{"compound": "Sr5Ca2", "space_group": "C2/m", "system": "(010) surface, 8.7 Å film", "method": "MGGAC", "density of states within about 0.2 eV of the Fermi energy [states/eV per atom]": 0.910}
{"compound": "filled beta-Mn-type Pd2Mo3N", "system": "(001) face, thickness t = 10.2 Å", "method": "TASK", "density of states within about 0.2 eV of the Fermi energy [states/eV per atom]": 0.545}
{"compound": "PtNi5", "space_group": "P4/mmm", "system": "(110) surface, 3.6 Å film", "method": "HSE", "remark": "doubtful: the run may have ended in a false, metastable or unconverged electronic or spin state", "density of states within about 0.2 eV of the Fermi energy [states/eV per atom]": 0.289, "spin polarization near the Fermi level [%]": 13.94, "maximum spin magnetic moment on a single atom [μB]": 1.304}
{"compound": "In3PtSc4", "space_group": "P4/mmm", "system": "(110) face, thickness t = 9.1 Å", "method": "GGA-PBEsol", "remark": "doubtful", "density of states within about 0.2 eV of the Fermi energy [states/eV per atom]": 0.711}
{"compound": "AuCd-type PtNb", "system": "(100) face, thickness t = 9.2 Å", "method": "HSE", "density of states within about 0.2 eV of the Fermi energy [states/eV per atom]": 0.786}
{"compound": "InCu2Ag2", "space_group": "R-3m", "system": "(10-11) face, thickness t = 7.5 Å", "method": "HSE", "remark": "doubtful", "density of states within about 0.2 eV of the Fermi energy [states/eV per atom]": 0.263}
{"compound": "NbSn", "space_group": "Cmcm", "system": "(001) surface, 17.7 Å film", "method": "optB88-vdW", "density of states within about 0.2 eV of the Fermi energy [states/eV per atom]": 0.583}
{"compound": "ordered Ga0.7Al0.3", "space_group": "C2/m", "system": "(110) face, thickness t = 11.5 Å", "method": "HSE", "density of states within about 0.2 eV of the Fermi energy [states/eV per atom]": 0.306}
{"compound": "Ag2CaLi2P2", "space_group": "R-3m", "system": "(10-11) face, thickness t = 3.6 Å", "method": "GGA-PBEsol", "density of states within about 0.2 eV of the Fermi energy [states/eV per atom]": 0.203}
{"compound": "TaW2Mo4", "space_group": "Cm", "method": "r²SCAN", "density of states within about 0.2 eV of the Fermi energy [states/eV per atom]": 0.428}
{"compound": "Ta3Mo4", "space_group": "R-3m", "system": "(0001) surface, 13.0 Å film", "method": "HISS", "density of states within about 0.2 eV of the Fermi energy [states/eV per atom]": 0.566}
{"compound": "Pd2ZrLaSb2", "space_group": "P-3m1", "system": "(10-10) face, thickness t = 7.9 Å", "method": "rev-vdW-DF2", "density of states within about 0.2 eV of the Fermi energy [states/eV per atom]": 0.584}
{"compound": "IrSn2", "system": "(311) film, about 8 Å thick, with Ge for the outermost Sn", "method": "r²SCAN", "density of states within about 0.2 eV of the Fermi energy [states/eV per atom]": 0.584}
{"compound": "SnRh", "space_group": "P63/mmc", "system": "(10-10) face, thickness t = 10.1 Å", "method": "r²SCAN", "remark": "doubtful", "density of states within about 0.2 eV of the Fermi energy [states/eV per atom]": 0.296}
{"compound": "Co2RhLa6", "space_group": "P-31m", "system": "(11-20) face, thickness t = 13.9 Å", "method": "HSEsol", "density of states within about 0.2 eV of the Fermi energy [states/eV per atom]": 0.785}
{"compound": "In2Sc6N", "space_group": "Fm-3m", "system": "(111) face, thickness t = 10.3 Å", "method": "r²SCAN", "density of states within about 0.2 eV of the Fermi energy [states/eV per atom]": 1.110}
{"compound": "CoKCl3", "space_group": "P63/mmc", "system": "(10-10) face, thickness t = 17.7 Å", "method": "vdW-DF2", "density of states within about 0.2 eV of the Fermi energy [states/eV per atom]": 0.825, "spin polarization near the Fermi level [%]": -98.77, "maximum spin magnetic moment on a single atom [μB]": 2.479}
{"compound": "Cu3Ag4", "space_group": "C2/m", "method": "HSE", "density of states within about 0.2 eV of the Fermi energy [states/eV per atom]": 0.217}
{"compound": "Zn5CuHf6", "space_group": "Immm", "system": "(001) face, thickness t = 13.8 Å", "method": "r²SCAN", "density of states within about 0.2 eV of the Fermi energy [states/eV per atom]": 0.718}
{"compound": "AlZn2Ba", "space_group": "R3m", "system": "(11-20) face, thickness t = 4.3 Å", "method": "r²SCAN", "remark": "doubtful", "density of states within about 0.2 eV of the Fermi energy [states/eV per atom]": 0.753}
{"compound": "Ag2Au6Mn", "space_group": "C2/m", "system": "(100) face, thickness t = 8.6 Å", "method": "LDA", "density of states within about 0.2 eV of the Fermi energy [states/eV per atom]": 0.346, "maximum spin magnetic moment on a single atom [μB]": 4.200}
{"compound": "Ru2PtAl3", "system": "(101) film, about 11 Å thick ({310} on the underlying cubic axes), with Cu for the outermost Al", "method": "HSE", "density of states within about 0.2 eV of the Fermi energy [states/eV per atom]": 0.391}
{"compound": "HoRh2B2C", "space_group": "I4/mmm", "method": "GGA-PBEsol", "remark": "not the ground state", "density of states within about 0.2 eV of the Fermi energy [states/eV per atom]": 1.326, "spin polarization near the Fermi level [%]": -73.80, "maximum spin magnetic moment on a single atom [μB]": 3.692}
{"compound": "Pt2Au3Ag2", "space_group": "C2/m", "system": "(100) surface, 9.5 Å film", "method": "r2SCAN+SOC", "density of states within about 0.2 eV of the Fermi energy [states/eV per atom]": 0.456}
{"compound": "WZr2Si2", "space_group": "P4/mbm", "method": "r2SCAN+SOC", "density of states within about 0.2 eV of the Fermi energy [states/eV per atom]": 0.272}
{"compound": "Zr2HfSc", "space_group": "Pnma", "system": "(001) face, thickness t = 6.4 Å", "method": "HSE", "density of states within about 0.2 eV of the Fermi energy [states/eV per atom]": 0.821}
{"compound": "NiAs-type CoS", "system": "(10-10) face, thickness t = 14.3 Å", "method": "LDA", "density of states within about 0.2 eV of the Fermi energy [states/eV per atom]": 0.896}
{"compound": "Pd8AgZn2", "space_group": "Immm", "system": "(001) surface, 11.9 Å film", "method": "HSEsol", "density of states within about 0.2 eV of the Fermi energy [states/eV per atom]": 0.420}
{"compound": "PtSbSe", "space_group": "P3m1", "system": "(11-20) face, thickness t = 15.5 Å", "method": "BEEF-vdW", "density of states within about 0.2 eV of the Fermi energy [states/eV per atom]": 0.339}
{"compound": "Sn2Ti2Sc2O", "space_group": "I4/mmm", "system": "(100) face, thickness t = 6.2 Å", "method": "HSE", "density of states within about 0.2 eV of the Fermi energy [states/eV per atom]": 0.756}
{"compound": "ZnTa2Ti2", "space_group": "Fmmm", "system": "(010) face, thickness t = 8.7 Å", "method": "HISS", "density of states within about 0.2 eV of the Fermi energy [states/eV per atom]": 0.727}
{"compound": "Zr2Hf2N3", "space_group": "C2/m", "system": "(001) face, thickness t = 10.8 Å", "method": "HSE", "density of states within about 0.2 eV of the Fermi energy [states/eV per atom]": 0.304}